Task: estimate the r2SCAN result for SrMn2Co2AlGe2Si in P4mm.
Answer: maximum local magnetic moment 3.49 μB, magnetisation μ_0M 0.08 T, abs((N_↑ − N_↓)/(N_↑ + N_↓)) at E_F 9 % and FM stabilisation energy against the most favourable competing order -11.6 meV per magnetic atom

Q: What does r2SCAN+U give for Na6Mn2GaO3F7 in P3m1?
A: The maximum local magnetic moment is 4.00 μB, the magnetisation μ_0M is 0.00 T and the FM stabilisation energy against the most favourable competing order is -93 meV per magnetic atom.

Q: What does r2SCAN+rVV10 give for SiN2O7 in P-1, no. 2 (remark: the magnetic order is undecided)?
A: The maximum local magnetic moment is 0.56 μB, the magnetisation μ_0M is 0.00 T and the FM stabilisation energy against the most favourable competing order is -9 meV per magnetic atom.

Task: estimate the r2SCAN+rVV10 result for FeMnMgS3 in P1, no. 1.
Answer: maximum local magnetic moment 4.35 μB, magnetisation μ_0M 0.00 T, abs((N_↑ − N_↓)/(N_↑ + N_↓)) at E_F 0.00 % and FM stabilisation energy against the most favourable competing order -207 meV per magnetic atom

Q: What does r2SCAN+U give for MoTiNiO6 in Pna21, no. 33 (remark: the magnetic order is undecided)?
A: The maximum local magnetic moment is 1.67 μB, the magnetisation μ_0M is 0.24 T and the FM stabilisation energy against the most favourable competing order is 0.0 meV per magnetic atom.

Task: estimate the r2SCAN result for VS (vanadium(II) sulfide) in P63/mmc, no. 194.
Answer: maximum local magnetic moment 2.22 μB, magnetisation μ_0M 0.00 T and FM stabilisation energy against the most favourable competing order -352 meV per magnetic atom

Q: What does HSE06 give for Ti2CaO4 in Cmcm, no. 63?
A: The maximum local magnetic moment is 0.63 μB, the magnetisation μ_0M is 0.00 T and the FM stabilisation energy against the most favourable competing order is -128 meV per magnetic atom.

Q: What does r2SCAN+U+rVV10 give for Tc3FeMnCu2LaO12 in P1, no. 1 (remark: the magnetic order is undecided)?
A: The maximum local magnetic moment is 4.11 μB, the magnetisation μ_0M is 0.00 T and the FM stabilisation energy against the most favourable competing order is -164 meV per magnetic atom.

Task: estimate the r2SCAN+rVV10 result for Cr2CaTe4 in Fd-3m, no. 227.
Answer: maximum local magnetic moment 3.26 μB, magnetisation μ_0M 0.33 T and FM stabilisation energy against the most favourable competing order 26 meV per magnetic atom

Q: What does r2SCAN+rVV10 give for TiNiYS5 in P4/nmm, no. 129?
A: The maximum local magnetic moment is 0.78 μB, the magnetisation μ_0M is 0.02 T, the abs((N_↑ − N_↓)/(N_↑ + N_↓)) at E_F is 19 % and the FM stabilisation energy against the most favourable competing order is -36 meV per magnetic atom.

Q: What does r2SCAN give for Pd12NiLi7B4 in R3, no. 146 (remark: the magnetic order is undecided)?
A: The maximum local magnetic moment is 0.99 μB, the magnetisation μ_0M is 0.00 T, the abs((N_↑ − N_↓)/(N_↑ + N_↓)) at E_F is 0.00 % and the FM stabilisation energy against the most favourable competing order is -2 meV per magnetic atom.

Q: What does r2SCAN+rVV10 give for TiHfSe3 in P3m1, no. 156?
A: The maximum local magnetic moment is 0.99 μB, the magnetisation μ_0M is 0.00 T, the abs((N_↑ − N_↓)/(N_↑ + N_↓)) at E_F is 7 % and the FM stabilisation energy against the most favourable competing order is -28 meV per magnetic atom.

Q: What does r2SCAN give for Co2Be in Pnma?
A: The maximum local magnetic moment is 1.75 μB, the magnetisation μ_0M is 1.25 T, the abs((N_↑ − N_↓)/(N_↑ + N_↓)) at E_F is 56 % and the FM stabilisation energy against the most favourable competing order is 74 meV per magnetic atom.

Task: estimate the r2SCAN result for Al2Fe2Si3 in C2/m, no. 12 (remark: the magnetic order is undecided).
Answer: maximum local magnetic moment 0.33 μB, magnetisation μ_0M 0.00 T, abs((N_↑ − N_↓)/(N_↑ + N_↓)) at E_F 0.00 % and FM stabilisation energy against the most favourable competing order -2 meV per magnetic atom

Q: What does r2SCAN give for Co2Ga3 in I4/mmm (remark: the magnetic order is undecided)?
A: The maximum local magnetic moment is 2.14 μB, the magnetisation μ_0M is 0.27 T, the abs((N_↑ − N_↓)/(N_↑ + N_↓)) at E_F is 22 % and the FM stabilisation energy against the most favourable competing order is 0.0 meV per magnetic atom.

Task: estimate the r2SCAN result for Ti2Fe4GeSb in P4/mmm.
Answer: maximum local magnetic moment 1.69 μB, magnetisation μ_0M 0.00 T and abs((N_↑ − N_↓)/(N_↑ + N_↓)) at E_F 0.00 %

Q: What does r2SCAN+U give for V2Fe3RbO10 in R3, no. 146 (remark: the magnetic order is undecided)?
A: The maximum local magnetic moment is 3.85 μB, the magnetisation μ_0M is 0.00 T and the FM stabilisation energy against the most favourable competing order is -184 meV per magnetic atom.

Task: estimate the r2SCAN result for GaCoCr2 in P-3m1, no. 164.
Answer: maximum local magnetic moment 3.07 μB, magnetisation μ_0M 0.09 T and abs((N_↑ − N_↓)/(N_↑ + N_↓)) at E_F 23 %
In the lab, GaCoCr2 (phase not stated) shows a saturation magnetisation of 0.0528 T (possibly incomplete atomic order).

Task: estimate the r2SCAN+U result for CuSiO3 (copper(II) metasilicate) in P21/m, no. 11.
Answer: maximum local magnetic moment 0.72 μB, magnetisation μ_0M 0.00 T and FM stabilisation energy against the most favourable competing order -2.8 meV per magnetic atom

Q: What does r2SCAN+U give for Co2Ti3VP6O24 in R3, no. 146 (remark: the magnetic order is undecided)?
A: The maximum local magnetic moment is 2.68 μB, the magnetisation μ_0M is 0.08 T and the FM stabilisation energy against the most favourable competing order is 0.0 meV per magnetic atom.

Q: What does r2SCAN+U give for DyCrWO6 in Pna21 (remark: 4f moments left out)?
A: The maximum local magnetic moment is 2.38 μB, the magnetisation μ_0M is 0.00 T and the FM stabilisation energy against the most favourable competing order is -3 meV per magnetic atom.

Task: estimate the PBEsol result for GaTl3Co4Lu4 in Pmm2, no. 25 (remark: the magnetic order is undecided).
Answer: maximum local magnetic moment 1.25 μB, magnetisation μ_0M 0.00 T, abs((N_↑ − N_↓)/(N_↑ + N_↓)) at E_F 0.00 % and FM stabilisation energy against the most favourable competing order -1 meV per magnetic atom

Task: estimate the r2SCAN+U result for ScNi2BiO6 in Pmc21, no. 26 (remark: the magnetic order is undecided).
Answer: maximum local magnetic moment 1.32 μB, magnetisation μ_0M 0.22 T, abs((N_↑ − N_↓)/(N_↑ + N_↓)) at E_F 97 % and FM stabilisation energy against the most favourable competing order 2 meV per magnetic atom

Q: What does r2SCAN+rVV10 give for MnAg2Se3S in Pmn21, no. 31 (remark: the magnetic order is undecided)?
A: The maximum local magnetic moment is 3.95 μB, the magnetisation μ_0M is 0.00 T, the abs((N_↑ − N_↓)/(N_↑ + N_↓)) at E_F is 0.00 % and the FM stabilisation energy against the most favourable competing order is -3 meV per magnetic atom.